Formula; Case; Theory; Remark; Result
Ru(0001) with 1 ML of H in fcc sites; "Ru atom (in HO4Ru; bonded to 4 O) of reacted RuO4 (turned into HO4Ru (with H from the slab, on Ru)), coverage 0.99 × 10¹⁴ cm⁻²"; r²SCAN+rVV10; other products may be lower; "length of the shortest ruthenium–oxygen bond 1.68 Å; max. Ru-O bond distance 1.90 Å; perpendicular height above the outermost heavy atom of the adsorbate-free substrate 3.4 Å"
bare (110) face of RuO₂; "surface Ru atom (bonded to 5 O; 1.4 Å below the surface's top heavy atom; one of 6 alike)"; r²SCAN+rVV10; -; "length of the shortest ruthenium–oxygen bond 1.85 Å; max. Ru-O bond distance 1.98 Å"
bare (100) face of TiN; "Ru atom (in O3Ru; bonded to 3 O, and to N of the surface) of the adsorbed product of the step RuO4 → RuO3* + O*, coverage 0.86 × 10¹⁴ cm⁻²"; r²SCAN+rVV10; "may be in another magnetic state; the product may have lower forms"; "length of the shortest ruthenium–oxygen bond 1.96 Å; max. Ru-O bond distance 1.99 Å; Ru(adsorbate)-N(surface) bond distance 2.07 Å; perpendicular height above the outermost heavy atom of the adsorbate-free substrate 1.9 Å"
clean Rh(111); "Ru atom (in O3Ru; bonded to 3 O, and to Rh of the surface) of reacted RuO4 (split into O3Ru (on Rh) and O (on Rh)), coverage 1.01 × 10¹⁴ cm⁻²"; r²SCAN+rVV10; other products may be lower; "length of the shortest ruthenium–oxygen bond 1.67 Å; max. Ru-O bond distance 1.81 Å; Ru(adsorbate)-Rh(surface) bond distance 2.62 Å; perpendicular height above the outermost heavy atom of the adsorbate-free substrate 2.3 Å"